First-principles data

Task: estimate the r2SCAN+rVV10 result for the potassium phosphide K₃P₁₁ (No. 60).
Answer: enthalpy of formation -0.4 eV atom⁻¹

Q: What does DFT-r2SCAN give for the barium zirconium phosphide BaZrP₂ (No. 129)?
A: The calculated bandgap energy is 0.0 eV.

Q: What does DFT-HSE06 give for the radium lanthanum molybdenum oxide Ra₂LaMoO₆ (No. 12)?
A: The maximum atomic magnetic moment μ_max is 0.49 μB, the saturation magnetic polarisation J_s is 0.00 T and the energetic preference for ferromagnetism over the lowest-lying alternative ordering is -8 meV per magnetic atom.

Q: What does r2SCAN+rVV10 give for In₂Ge₂Te₅ (No. 1)?
A: The cell volume per atom is 32 Å³ per atom.

Task: estimate the DFT-r2SCAN result for the tantalum iron germanide Ta₂Fe₃Ge (No. 194).
Answer: density ρ 12.22 g/cm^3, E_hull (compound itself excluded from the hull) -39 meV atom⁻¹, E_coh 5.87 eV atom⁻¹ and total density of states (TDOS) at E_F 0.88 per eV per atom

Task: estimate the DFT-HSE06 result for CN2S2Cl2 (P21/m).
Answer: calculated smallest valence-to-conduction band separation at the same k-point 2.07 eV

Task: estimate the DFT-r2SCAN result for LiMn3Te4 (Pm-3m).
Answer: maximum atomic magnetic moment μ_max 4.46 μB, saturation magnetic polarisation J_s 0.84 T, magnitude of the spin polarization at the Fermi level 100 % and energetic preference for ferromagnetism over the lowest-lying alternative ordering 12 meV per magnetic atom

Task: estimate the r2SCAN+rVV10 result for CO (201) (No. 62).
Answer: surface energy γ 0.1 J m⁻²